First-principles data

We ran PBEsol on ScHfP (space group P4/nmm) and found that its enthalpy of formation is -1.02 eV/atom.

We ran r2SCAN+D3(BJ) on CAl4Cl6O (space group R3m) and found that its enthalpy of formation is -1.08 eV/atom.

When PuGe3 (space group P4/mmm) is calculated with r2SCAN-L (remark: doubtful: it includes the strain energy of another functional's geometry), the enthalpy of formation is -0.42 eV/atom.

We ran PET-OMat-S (machine-learned potential) on Ti3TaAl2N2 (space group P-3m1) (P-3m1 ordering, 0% unlike pairs) and found that its enthalpy of formation is -1.08 eV/atom.

When W2GeSi3 (space group Cm) is calculated with TPSS (remark: doubtful: it includes the strain energy of another functional's geometry), the enthalpy of formation is -0.30 eV/atom.

We ran PBEsol on Ge4S2SeTe (space group P4/mmm) and found that its enthalpy of formation is -0.15 eV/atom.

We ran MACE-MPA-0 (machine-learned potential) on TaMoN2 (space group P-3m1) and found that its enthalpy of formation is -0.67 eV/atom.

When In3Ga2P2Bi3 (space group R3m) is calculated with PBEsol, the enthalpy of formation is 0.04 eV/atom.